DFT results

rev-vdW-DF2 gives HBr adsorbed on bare ZrN(100) (coverage 0.73 per nm², reacted: split into Br (on Zr) and H (on Zr), 1 Br-H bond opened) (remark: the program warned about an electronic state) a shortest bond from adsorbate Br to surface Zr of 2.65 Å.